Crystal  Symmetry  Case  Functional  Remark  Formation energy with Fermi level at valence band top (charge +1) [eV]  Formation energy with Fermi level at valence band top (charge 0) [eV]  Formation energy with Fermi level at valence band top (charge -1) [eV]
La3Ga5SnO14  P321  Si_{Ga} defect, 2d site at (1/3, 2/3, 0.47), at the chemical potential limit minimizing the defect formation energy  r2SCAN with HSE06 band edges  By its imaginary polar vibration the perfect crystal would distort at 0 K, and these numbers are for the undistorted form  -3.58  1.59  7.54